DFT results

According to HSE06, Ba4Zn6TlSiSn8 (space group I-42m) (remark: doubtful) has a density of states within about 0.4 eV of the Fermi energy of 0.218 states/eV per atom.
According to HSE12, NbW3Se7Te (space group P3m1) (uniaxial strain ε = -3% along [1-100]) has a density of states within about 0.4 eV of the Fermi energy of 0.195 states/eV per atom.
At the HSEsol level, CrAu5 (space group Pm) shows a density of states within about 0.4 eV of the Fermi energy of 0.251 states/eV per atom and a largest atomic spin magnetic moment of 4.012 μB.
According to HSE06, Mo6Al7 (space group R-3m) has a density of states within about 0.4 eV of the Fermi energy of 0.429 states/eV per atom.
At the LDA level, MnTe2 (space group Fd-3m) shows a density of states within about 0.4 eV of the Fermi energy of 0.663 states/eV per atom and a largest atomic spin magnetic moment of 3.094 μB. Measurements on MnTe2 (pyrite, Pa-3) find an ordered moment of 5 μB (for Mn).
At the LDA level, IrNi3Ge2 (space group P3m1) shows a density of states within about 0.4 eV of the Fermi energy of 0.604 states/eV per atom.
At the PBEsol level, Ti4CoNiAl5 (space group Pm) (under biaxial strain of -3% in the (010) plane, other dimensions fixed) shows a density of states within about 0.4 eV of the Fermi energy of 0.580 states/eV per atom, an energy difference ΔE with respect to the unstrained lattice of 28.50 meV per atom and an average of the two in-plane principal stresses (tension taken as positive) of -10.82 GPa.
According to GAM, Sr2HfZrP4 (space group Cmmm) (P2/m order with 62% unlike pairs) has a density of states within about 0.4 eV of the Fermi energy of 0.263 states/eV per atom.
At the HSEsol level, WRu6Al5 (space group Cmmm) shows a density of states within about 0.4 eV of the Fermi energy of 0.335 states/eV per atom.
At the vdW-DF-cx level, Mo3Si4C7 (space group R3m) (at 7.5 GPa) shows a density of states within about 0.4 eV of the Fermi energy of 0.354 states/eV per atom.
At the r2SCAN level, Pt7Mn4 (space group P-1) (remark: not the ground state; doubtful: the average over energy may be far from the value at the Fermi level itself, and can even change the other way) shows a density of states within about 0.4 eV of the Fermi energy of 0.570 states/eV per atom.
At the AM05 level, AuIn2 (space group Pnma) ((100) in-plane biaxial strain of -1.6%) (remark: doubtful) shows a density of states within about 0.4 eV of the Fermi energy of 0.369 states/eV per atom.
According to LDA+U, TiNbSe4 (space group C2/m) (remark: doubtful: the average over energy may be far from the value at the Fermi level itself, and can even change the other way) has a density of states within about 0.4 eV of the Fermi energy of 0.467 states/eV per atom.
According to LAK, Hf3SnSe7Te (space group P3m1) ((0001) in-plane biaxial strain of +0.8%) (remark: doubtful: the average over energy may be far from the value at the Fermi level itself, and can even change the other way) has a density of states within about 0.4 eV of the Fermi energy of 0.143 states/eV per atom.
According to rMS-RPBEl, Ge5Si4C3 (space group Pm) (applied [001]–[010] shear of +1.8%) has a density of states within about 0.4 eV of the Fermi energy of 0.072 states/eV per atom.
At the PBEsol level, CrAu2Ni (space group I-4m2) (ε = -3.6% along [110], all other strain components zero) shows a density of states within about 0.4 eV of the Fermi energy of 0.846 states/eV per atom, a largest atomic spin magnetic moment of 3.072 μB and a tension-positive uniaxial stress of -12.98 GPa.
At the PBEsol level, NbWZr2S8 (space group P3m1) shows a density of states within about 0.4 eV of the Fermi energy of 0.361 states/eV per atom.
According to r2SCAN, Mo10CuAgAl4 (space group I-42m) has a density of states within about 0.4 eV of the Fermi energy of 0.580 states/eV per atom.
At the PBEsol level, ZrTiSi2 (space group Pmm2) (under 3 GPa pressure) shows a density of states within about 0.4 eV of the Fermi energy of 0.553 states/eV per atom.
At the PBEsol level, BaV4O6 (space group P4/mmm) shows a density of states within about 0.4 eV of the Fermi energy of 0.421 states/eV per atom, a G_Hill of 138.8 GPa, a polycrystalline Young's modulus (Hill) of 342.6 GPa, a single-crystal elastic constant C11 of 470.9 GPa, a single-crystal elastic constant C12 of 106.3 GPa and a single-crystal elastic constant C13 of 114.2 GPa.
At the HSE06 level, U4B3C5 (space group Pmm2) (uniaxial strain ε = +3.6% along [100]) shows a density of states within about 0.4 eV of the Fermi energy of 0.682 states/eV per atom.
According to PBEsol, Ti4Si5Ge3 (space group Cm) has a density of states within about 0.4 eV of the Fermi energy of 0.306 states/eV per atom.
According to r²SCAN+D3(BJ)-ATM, Hf3NbO8 (space group Cmmm) (remark: doubtful: a missing or small moment may come from starting with too little spin, or none) has a density of states within about 0.4 eV of the Fermi energy of 0.410 states/eV per atom.
According to r2SCAN, Sc3SiN2 (space group P6_3/mmc) (under 6 GPa pressure) has a density of states within about 0.4 eV of the Fermi energy of 0.189 states/eV per atom.